compound & space group & case & theory & remark & result \\
\hline
monoclinic BeHgS$_2$ & Cm & -0.75% biaxial strain parallel to (001) & DFT-PBEsol & doubtful & average ε$_∞$ 7.613; zero-frequency electronic refractive index (directional average) 2.759 \\
trigonal ZrSi$_4$C$_5$ & P3m1 & with the lattice vectors of TiSi$_4$C$_5$ & DFT-PBEsol & doubtful & average ε$_∞$ 10.63; zero-frequency electronic refractive index (directional average) 3.261 \\
monoclinic CsGaSe$_2$ & C2 & - & r2SCAN+D3(BJ)-ATM & - & average ε$_∞$ 3.608; zero-frequency electronic refractive index (directional average) 1.899 \\
monoclinic MgHg$_2$BeZn$_2$S$_6$ & Cm & - & DFT-r2SCAN & - & average ε$_∞$ 5.847; zero-frequency electronic refractive index (directional average) 2.418 \\
monoclinic AlGaV$_2$O$_8$ & Cm & - & r2SCAN+D3(BJ) & - & average ε$_∞$ 4.898; zero-frequency electronic refractive index (directional average) 2.213 \\
tetragonal Ag$_2$SbAlSe$_4$ & I$\bar{4}$ & - & DFT-r2SCAN & - & average ε$_∞$ 8.417; zero-frequency electronic refractive index (directional average) 2.901 \\
monoclinic Mg$_2$Si$_2$P$_3$As & C2 & - & DFT-PBEsol & doubtful & average ε$_∞$ 9.236; zero-frequency electronic refractive index (directional average) 3.039 \\
orthorhombic MgCd$_2$Se$_2$Te & Imm2 & - & DFT-PBEsol & doubtful & average ε$_∞$ 6.917; zero-frequency electronic refractive index (directional average) 2.630 \\
monoclinic BaSrScNbO$_6$ & Cm & - & HLE16 & - & average ε$_∞$ 4.741; zero-frequency electronic refractive index (directional average) 2.178 \\
BaZrAs2O8 & P-3m1 & - & HLE16 & - & average ε$_∞$ 2.964; zero-frequency electronic refractive index (directional average) 1.722; signed birefringence (n$_ε$ − n$_ω$) -0.034 \\
triclinic CsTlCu$_2$Br$_3$Cl & P1 & - & DFT-PBEsol & - & average ε$_∞$ 3.832; zero-frequency electronic refractive index (directional average) 1.958 \\
GaSbO4 & P2/c & - & DFT-r2SCAN & - & average ε$_∞$ 4.179; zero-frequency electronic refractive index (directional average) 2.044 \\
triclinic Ta$_3$NbN$_4$O$_4$ & P1 & - & EV93 & - & average ε$_∞$ 8.723; zero-frequency electronic refractive index (directional average) 2.954 \\
Rb2TeS2 & Cmc21 & +1% biaxial strain in the (001) plane & DFT-PBEsol & doubtful & average ε$_∞$ 6.599; zero-frequency electronic refractive index (directional average) 2.569 \\
M'-YTaO4 & P2/c & -0.5% biaxial strain in the (010) plane & EV93 & - & average ε$_∞$ 4.450; zero-frequency electronic refractive index (directional average) 2.110 \\
La2LuAlO6 & R-3 & - & DFT-PBEsol & - & average ε$_∞$ 4.852; zero-frequency electronic refractive index (directional average) 2.203; signed birefringence (n$_ε$ − n$_ω$) -0.098 \\